Simulation summary

Q: What does rev-vdW-DF2 give for HCOO on O-precovered Ru(0001) (9.8 O/nm²) (simulation cell of 1.02 nm² in the surface plane)?
A: The shortest bond from adsorbate O to surface Ru is 2.09 Å, the O-C bond length within the adsorbate is 1.27 Å and the C-H bond length within the adsorbate is 1.10 Å.

Task: estimate the r²SCAN result for an In atom (bonded to 5 O and 1 H; to 6 O without the defect; 2.17 Å from the defect) at an O vacancy holding two H (charge +2; as one H on metal and a hydroxyl; the missing O was bonded to 2 In and 1 Ga; nearest metals Ga at 1.9 Å, In at 2.2 Å, In at 2.2 Å, In at 3.4 Å and In at 3.7 Å) in amorphous In-Ga oxide (In:Ga = 2:1) (remark: such values missed their lab check, which had only other elements; a learned potential made the glass).
Answer: quadrupole coupling C_Q of ¹¹⁵In -328 MHz and field-gradient asymmetry η 0.32

Q: What does optB88-vdW//rev-vdW-DF2 give for the reaction Si(CH3)3(OCH(CH2N(CH3)2)(CH3))* → Si(CH3)2(OCH(CH2N(CH3)2)(CH3))* + CH3* on Ni(111) (remark: the same calculation in rev-vdW-DF2 missed its lab check)?
A: The activation barrier from the adsorbed reactant is 1.87 eV and the energy of the transition state relative to the gas-phase reactant is 0.22 eV.

Task: estimate the HSE06 result for S at a substitutional site neighboring N at a substitutional site in cubic diamond (C) (charge +2, spin 1/2, about C3v symmetry, nucleus: S with 3 C at 1.68 Å and 1 N at 1.98 Å, part of the defect, 1.98 Å from the atom with the most spin).
Answer: quadrupole coupling eQVzz/h of ³³S 20.6 MHz, field-gradient asymmetry η 0.00, net spin on the atom (in its Voronoi cell) 0.355 electrons, net s spin on the atom (in its PAW sphere) 0.048 electrons, net p spin on the atom (in its PAW sphere) 0.254 electrons and net d spin on the atom (in its PAW sphere) 0.010 electrons